crystal; symmetry; theory; remark; formation energy referenced to the Imm2 phases of Al₅P₂As₃ and Ga₅P₂As₃ [meV atom⁻¹]
AlGa₄P₂As₃; #8; HSE06; doubtful: it includes the strain energy of another functional's geometry; -2.204
Al₂Ga₃P₂As₃; #8; r2SCAN0; doubtful: it includes the strain energy of another functional's geometry; 1.000